DFT results

- InGaZnO4 in the R3m structure with 25% Ti occupancy of the Zn positions (dopant density 3.1×10²¹ cm⁻³), crystalline, separate Ga and Zn layers, periodic dopants (q = 0), undoped r2SCAN cell, w/o SOC: HSE06 on r²SCAN geometries (remark: not checked against measurements; dopant states pin the Fermi level, so the carrier count is an estimate) magnetic moment per dopant 1 μB, magnetic moment on Ti 0.89 μB, magnetic moment on Ti's neighbors -0.04 μB